DFT results

When ilmenite-type ZnSiO3 (R-3) is calculated with r²SCAN, the ΔE$_{f}$ is -2.4 eV atom⁻¹. Experimentally, ZnSiO3 (phase not stated) has a formation enthalpy of -294.6 kcal/mol (298 K).
When the (010) surface of CeHf7O16 (P1) is calculated with r2SCAN+rVV10, the surface energy is 1.5 J m-2.
We ran r²SCAN on orthorhombic Hf$_{3}$SiC (No. 63) and found that its volume per atom is 16 Å³/atom.
When GaAlSb2 (R3m) is calculated with evGW0 from r2SCAN, the smallest direct gap from eigenvalue self-consistent GW0 is 1.16 eV.
When trigonal Ca$_{2}$In$_{2}$S$_{5}$ (No. 164) (temperature: 300) is calculated with Boltzmann equation in PET-MAD, on a structure that the potential relaxed and DFT didn't, the wave-like tunneling fraction of κ$_{L}$ at 300 K from the Boltzmann transport equation with a machine learning potential is 1.75 %, the 4ph share of the total scattering rate of heat-carrying phonons at 300 K (phonon BTE with an ML potential) is 10.5 %, the cutoff MFP giving half of the total lattice thermal conductivity at 300 K by the BTE with a machine-learned force field is 43.0 nm, the BTE-calculated a-axis lattice thermal conductivity κ$_{L}$ at T = 300 K using a machine learning potential (MLP) is 11.17 W m-1 K-1, the lattice thermal conductivity κ$_{b}$ at 300 K from BTE calculations with an ML potential is 11.17 W m-1 K-1 and the c-axis κ$_{lat}$ at 300 K from Boltzmann transport with a machine-learned force field is 1.08 W m-1 K-1.
When V6MnGe (P4/mmm) is calculated with r²SCAN, the total magnetic moment per atom is 0.1 μB per atom.
When rhombohedral W$_{2}$Mo$_{5}$ (No. 166) is calculated with r²SCAN, the volume per atom is 16 Å³/atom.
When orthorhombic FeCo$_{3}$Ge (No. 63) is calculated with r2SCAN+rVV10, the largest atomic magnetic moment is 3.00 μ_B, the J$_{s}$ is 1.54 T, the abs(P(E$_{F}$)) is 37 % and the ferromagnetic stabilization energy relative to the lowest competing magnetic order is 112 meV per magnetic atom.